Task: estimate the r2SCAN+rVV10 result for ULa2Tl3Te6 [C2/m].
Answer: sizes of spin moments (with spin-orbit coupling, U) 2.62 μB

Task: estimate the r2SCAN+rVV10 result for C16H20BrN [P21].
Answer: electrons per atom (filled shells, Br 4p) 5.0 and band centre from the valence band top (filled shells, Br 4p) -2.37 eV